Calculated properties

| crystal | space group | system | method | γ$_{surf}$ [J/m^2] |
|---|---|---|---|---|
| AgMg$_{3}$Sr$_{4}$(110) surface | P4/mmm, No. 123 | thickness t = 14.3 Å | r²SCAN+rVV10 | 0.6 |